First-principles data

Within LDA, Ti3TaSi3Ge in Pmm2, #25 (with -1.2% equibiaxial strain parallel to (001) in the ordered crystal's frame) is found to have a N(E) within ~0.4 eV of E_F of 0.586 states/eV per atom.

Neutral antisite nickel on the cobalt sublattice (site 1 of 2) in NiCo3Si8 in I4/mmm, #139 (24-atom supercell) was studied in PBE, where its N(E) within ~0.4 eV of E_F equals 0.235 states/eV per atom.

Within PBEsol, Al substituting for Ga (next to 3 As and 1 Sb) in CuPt-ordered Ga2AsSb in R3m (1 in 14) is found to have a N(E) within ~0.4 eV of E_F of 0.039 states/eV per atom.

A neutral boron vacancy (site 1 of 3) in ω-WB2 (48-atom supercell) was studied in PBEsol, where its N(E) within ~0.4 eV of E_F equals 0.300 states/eV per atom.

WGeSi in I4mm, #107 was studied in LDA, where its N(E) within ~0.4 eV of E_F equals 0.188 states/eV per atom.

Within PBE, P substituting for N in VZrCN in P3m1 (11.1% P) is found to have a N(E) within ~0.4 eV of E_F of 0.647 states/eV per atom, a spin polarization around the Fermi energy of 0.03 %, a net magnetic moment of the simulation cell (spin only) of 0.133 Bohr magnetons and a maximum spin magnetic moment on a single atom of 0.012 Bohr magnetons.

Within r²SCAN, neutral antisite niobium on the molybdenum sublattice in Mo2VNbS8 in P-6m2, #187 (36-atom supercell) is found to have a N(E) within ~0.4 eV of E_F of 0.354 states/eV per atom, a spin polarization around the Fermi energy of -5.80 %, a net magnetic moment of the simulation cell (spin only) of 2.979 Bohr magnetons and a maximum spin magnetic moment on a single atom of 0.981 Bohr magnetons.

Within PBE, CdTi2 in I4/mmm, #139 is found to have a N(E) within ~0.4 eV of E_F of 0.791 states/eV per atom.

Within PBEsol, Ni3Co3FeGe in P4mm, #99 is found to have a N(E) within ~0.4 eV of E_F of 1.008 states/eV per atom, a spin polarization around the Fermi energy of -30.94 % and a maximum spin magnetic moment on a single atom of 2.507 Bohr magnetons.

Neutral antisite barium on the lanthanum sublattice in Al2LaBaSi2 in P6/mmm, #191 (36-atom supercell) was studied in PBEsol, where its N(E) within ~0.4 eV of E_F equals 0.546 states/eV per atom.

As substituting for Si (next to 2 Co, 2 Ni and 6 Si) in CoNi3Si8 in Pmmm (6.25% As) was studied in PBEsol, where its N(E) within ~0.4 eV of E_F equals 0.237 states/eV per atom.

Pt2SnSe6 in R-3, #148 was studied in PBE+D3(BJ), where its N(E) within ~0.4 eV of E_F equals 0.176 states/eV per atom.

Within PBE, PtPdGe2 in Pmn21, #31 is found to have a N(E) within ~0.4 eV of E_F of 0.275 states/eV per atom.

cubic TiC was studied in MS2, where its N(E) within ~0.4 eV of E_F equals 0.138 states/eV per atom.

Si2CGe in R3m, #160 was studied in TPSS, where its N(E) within ~0.4 eV of E_F equals 0.229 states/eV per atom.

Within r²SCAN, silicon substituting for bismuth in TaBiN2S in P-6m2, #187 (substituted fraction x = 1/6) is found to have a N(E) within ~0.4 eV of E_F of 0.097 states/eV per atom.

Gold substituting for copper in CuAl2 in P-3m1, #164 (+2% (0001) biaxial strain ({111} of the parent cubic lattice), 1 out of 9 replaced) was studied in PBEsol, where its N(E) within ~0.4 eV of E_F equals 0.294 states/eV per atom.

A neutral molybdenum vacancy in MoTaSe4 in P-6m2, #187 (24-atom supercell) was studied in PBE, where its N(E) within ~0.4 eV of E_F equals 0.676 states/eV per atom.

Bromine substituting for sulfur (site 2 of 4) in ReMo3S4Se4 in Pm, #6 (doped with 25% bromine) was studied in r2SCAN+rVV10, where its N(E) within ~0.4 eV of E_F equals 0.203 states/eV per atom.

Cd substituting for Al in Al3Zn in Pm-3m (1 in 24) was studied in PBE, where its N(E) within ~0.4 eV of E_F equals 0.389 states/eV per atom.

Sodium substituting for hafnium (site 2 of 2) in NbHf3N4 in C2/m, #12 (doped with 8.33% sodium) was studied in PBEsol, where its N(E) within ~0.4 eV of E_F equals 0.288 states/eV per atom.

Al5CuMoW in P4/mmm, #123 was studied in optB86b-vdW, where its N(E) within ~0.4 eV of E_F equals 0.184 states/eV per atom.

Within PBEsol, ThSc3As4 in Pm-3m is found to have a N(E) within ~0.4 eV of E_F of 0.276 states/eV per atom, a shear modulus (VRH average) of 54.18 GPa, a Young's modulus E in the Hill approximation of 136.3 GPa, a max. Γ phonon freq. (computed cell) of 252.7 cm^-1, an alloy formation enthalpy from the Fm-3m parent compounds ThAs and ScAs of 93.17 meV per atom and a Hill-averaged Poisson ratio of 0.258.

Within GFN1-xTB (tight binding), neutral antisite tungsten on the niobium sublattice in WNbS4 in P-6m2, #187 (24-atom supercell) is found to have a N(E) within ~0.4 eV of E_F of 0.388 states/eV per atom.

Neutral antisite copper on the zinc sublattice in ZnCu2Ni in P4/mmm, #123 (-1.6% biaxial strain in the (001) plane, 32-atom supercell) was studied in PBEsol, where its N(E) within ~0.4 eV of E_F equals 0.301 states/eV per atom.

A neutral phosphorus vacancy in PtBaP in P213, #198 (24-atom supercell) was studied in r²SCAN, where its N(E) within ~0.4 eV of E_F equals 0.388 states/eV per atom.

Within PBE, ZrRuV in P-62m is found to have a N(E) within ~0.4 eV of E_F of 1.038 states/eV per atom.

A neutral niobium vacancy in MoNbTe4 in P-6m2, #187 (24-atom supercell) was studied in rVV10, where its N(E) within ~0.4 eV of E_F equals 0.411 states/eV per atom.

Within PBEsol, a neutral chromium vacancy (site 2 of 2) in Cr3MoB4 in Amm2, #38 (24-atom supercell) is found to have a N(E) within ~0.4 eV of E_F of 0.554 states/eV per atom.

V2TiH4 in I41/a, #88 was studied in PBE, where its N(E) within ~0.4 eV of E_F equals 0.546 states/eV per atom.

Ti2Zr3Si3 in P63/mcm, #193 was studied in PBE, where its N(E) within ~0.4 eV of E_F equals 0.606 states/eV per atom.

Cobalt substituting for palladium in cubic Laves phase Pd2Sr (substituted fraction x = 1/16) was studied in PBE, where its N(E) within ~0.4 eV of E_F equals 0.566 states/eV per atom.